{"compound": "Sn2GeSiO8", "space_group": "Imm2", "system": "(010) surface, 9.7 Å film", "method": "PBEsol", "surface formation energy [J m⁻²]": 1.02}
{"compound": "Ag4Cu", "space_group": "Pmmm", "system": "(110) surface, 4.5 Å film", "method": "SevenNet-l3i5 (machine-learned potential)", "surface formation energy [J m⁻²]": 0.76}